## S at the Mo(110)/TaN(0001) coincidence interface with Ta-terminated WC-type TaN, most compressed Mo site substituted (one solute per 1.05 nm²), 15:14 commensurate cells, misorientation 0.4°, TaN strains 1.4% and -0.7%
DFT-r2SCAN results
remark: not checked against measurements; an idealized interface, with no sites tried inside the TaN
segregation energy from a substitutional site in bulk Mo (negative if bound): -0.08 eV

## Pd at the Σ11 symmetric tilt grain boundary of bcc Mo with boundary plane (332) and tilt axis [1-10], one solute per 0.93 nm² of GB, occupying the most loosely packed Mo site
DFT-r2SCAN results
remark: this method missed its lab check
segregation energy from a substitutional site in bulk Mo (negative if bound): -0.81 eV

## interfacial Ga in Mo(110)/bcc Ta(110) matched in a coincidence cell, substitution at the most compressed Mo site, one solute atom every 0.63 nm², surface cells coinciding 9:8, rotation angle 19.5°, Ta strained 1.1%/1.1%
DFT-r2SCAN results
remark: not checked against measurements; an idealized interface, with no sites tried inside the Ta; an atom of the conductor has entered the other material
segregation energy from a substitutional site in bulk Mo (negative if bound): 0.10 eV

## Co at the Mo(110)/TiN(111) coincidence interface with N-terminated TiN, area per solute 0.98 nm², supercell with 14:13 surface cells, rotation angle 0.8°, in-plane strains in TiN of 0.2% and -2.7%
RPBE results
remark: not checked against measurements; an idealized interface, with no sites tried inside the TiN
segregation energy from a substitutional site in bulk Mo (negative if bound) (most stable site): -0.35 eV

## Fe at the coincidence interface of Mo(110) with O-terminated α-quartz SiO2(0001), substituting on the most compressed Mo site, one solute atom per 1.19 nm², matched at 17:6 surface cells, rotated by 4.7°, SiO2 strained by -0.9% and -4.3%
DFT-r2SCAN results
remark: not checked against measurements; an idealized interface, with no sites tried inside the SiO2; the partner has distorted
segregation energy from a substitutional site in bulk Mo (negative if bound): -0.12 eV